Simulation summary

## Rb2InAsCl6 (space group Fm-3m), share: 35
HSE06 with 35% exact exchange results
band gap by HSE06 with 35% exact exchange: 0.34 eV

## Rb2CuInCl6 (space group Fm-3m), share: 35
HSE06 with 35% exact exchange results
band gap by HSE06 with 35% exact exchange: 1.93 eV